Calculated properties

Q: What does PW91 give for a two-dimensional (2D) nanosheet of SSeW?
A: The calculated bandgap is 1.79 eV.

Task: estimate the r2SCAN result for tetragonal LaMgO4Sc [P4/nmm] ((2,2) superlattice).
Answer: calculated bandgap 2.59 eV

Q: What does r²SCAN+SOC give for tetragonal Br2CsRb [P4/mmm] ((1,1) superlattice)?
A: The calculated bandgap is 4.91 eV.

Task: estimate the PW91 result for a two-dimensional (2D) nanosheet of SeTeW.
Answer: calculated bandgap 1.44 eV